{"compound": "tetragonal ordered Hf0.75Zr0.25N", "space_group": "P4/mmm", "system": "neutral Zr antisite on the Hf site (site 2 of 2), 32-atom cell, μ_i = μ_i(pure element)", "method": "PET-OMat-S (machine-learned potential)", "E_form [eV]": 0.0}
{"compound": "hexagonal boron nitride", "space_group": "P-6m2", "system": "2D sheet, N = 2 layers", "method": "PBE0@PBE", "remark": "doubtful", "CBM depth below vacuum [eV]": 0.7, "lab value": "BN (cubic, F-43m): electron affinity = -0.3 eV"}
{"compound": "rhombohedral AgLi5AlSn", "space_group": "R3m", "system": "Pb on the Ag site, site fraction 1/4", "method": "PBE+D3(BJ)", "mean density of states in a window of roughly ±0.4 eV centred on E_F [states/eV per atom]": 0.298}
{"compound": "tetragonal ordered CuI0.5Cl0.5", "space_group": "P-4m2", "method": "GFN1-xTB (tight binding)", "remark": "doubtful: the cell and its end members may not have kept one structure", "mixing energy relative to CuI and CuCl in the F-43m structure [meV atom⁻¹]": 18.03}
{"compound": "rhombohedral ordered Sn0.75Ge0.25Se", "space_group": "R3m", "method": "HSE06", "computed band gap E_g [eV]": 0.0}
{"compound": "orthorhombic ordered NiGe0.5Si0.5", "space_group": "Pmc21", "method": "MACE-MPA-0 (machine-learned potential)", "formation energy [eV/atom]": -0.4}
{"compound": "InAlN2", "space_group": "P3m1", "system": "neutral Al vacancy (site 2 of 2), 32-atom cell, from the pure elements", "method": "PET-OMat-S (machine-learned potential)", "E_form [eV]": 8.4}
{"compound": "monoclinic VSnSe4", "space_group": "P2/m", "method": "PBE+D3(BJ)", "total magnetic moment per atom [μ_B/atom]": 0.1}
{"compound": "TaNb2MoAs8", "space_group": "Cm", "method": "PBE", "mean density of states in a window of roughly ±0.4 eV centred on E_F [states/eV per atom]": 0.287}
{"compound": "monoclinic LiCuAl10O16", "space_group": "P2/m", "system": "Zn on the Al site (site 4 of 5), site fraction 1/10", "method": "SevenNet-0 (machine-learned potential)", "substitution energy E_sub [eV]": 3.2}
{"compound": "orthorhombic tin antimonide", "space_group": "Immm", "method": "PBE", "mass density [g cm⁻³]": 6.736, "mean distance to the closest neighbouring atom [Å]": 3.092, "average distance d_avg from Sb to the 6 nearest atoms [Å]": 3.095, "lab value": "SnSb (phase not stated): density = 6.94 g/cm³"}
{"compound": "BiSb3Se6", "space_group": "Cm", "method": "rev-vdW-DF2", "formation energy [eV/atom]": -0.3}